Computed values

Crystal, Symmetry, System, Functional, Calculated smallest direct gap [eV], expt.
SrCaTi2O6, P4/mmm, -, WC, 2.069, -
rhombohedral potassium niobate, R3m, -1.6% uniaxial strain parallel to [11-20], HSE06@PBE, 4.816, -
antifluorite sodium selenide, Fm-3m, +2% uniaxial strain parallel to [001], GW (G₀W₀@PBE), 3.410, -
ordered Sc0.5In0.5N, P3m1, +1.2% (0001) biaxial strain, HSE06, 2.314, -
monoclinic sodium hydroxide, -, +2% (001) biaxial strain, r²SCAN, 3.660, -
Sr2ZrSnO6, I4/m, -, PBE0@PBE, 6.795, -
ZnAl2Se4, -, sheet, GGA-PBEsol, 1.311, -
ordered Ga0.5Al0.5Sb, R3m, under an applied pressure of 0.5 GPa, HSE06@PBE, 0.715, -
ZrS2 (zirconium disulfide), P42/nmc, -, MS2, 1.258, -
ordered AlP0.5As0.5, R3m, +0.5% uniaxial strain parallel to [0001], HSE06@PBE, 2.995, -
hexagonal lithium phosphide, -, "+1% (11-20) biaxial strain, out-of-plane dimension fixed", GGA-PBEsol, 2.066, -
Al8C4S3O, R3m, -, GGA-PBEsol, 0.304, -
TiSiO4 (titanium orthosilicate), Cmmm, -, WC, 1.087, -
ordered In0.25Ga0.5Al0.25Sb, Pm, -, GW (G₀W₀@PBEsol), 0.784, -
Sc5In2N7, Immm, Immm order with 29% unlike pairs, LDA, 0.565, -
NaPAsI, P4mm, -, PBEsol+SOC, 1.146, -
ordered ScGa0.5Al0.5S3, R3, -, HSE06, 2.649, -
ZrPtSe4, -, two-dimensional (2D) nanosheet, HSE03, 1.139, -
ordered Hf0.5Zr0.25Ti0.25O2, R3m, -, GGA-PBEsol, 2.024, -
ZnSe (zinc selenide), -, lattice parameters set to MnSe values, HSE06, 2.077, unstrained ZnSe (F-43m): band gap 2.8 eV (bulk)
Si8CGe7, C2, "+1.5% biaxial strain in the (001) plane, other dimensions held", HSE06@PBE, 0.996, -
Mg3SeTe2, Imm2, -, HSE06+D3(BJ), 3.057, -
ordered In0.5Al0.5N, P-4m2, -, WC, 1.104, "In0.5Al0.5N (alloy, wurtzite, P63mc): optical gap 2.56 eV (film, sputtered on sapphire, degenerate n-type 10^20-10^21 cm-3, Burstein-Moss shifted)"
BeZn2S2Se, P3m1, -, PBE0@PBE, 3.615, -